First-principles data

formula  case  method  remark  ΔE_ads (negative when energetically favorable) [eV]
clean AlSb(110)  reaction InCH3(g) → InCH3* (adsorption of a growth species), 1.61 nm² cell  RPBE//r2SCAN+rVV10  not checked against measurements  -1.12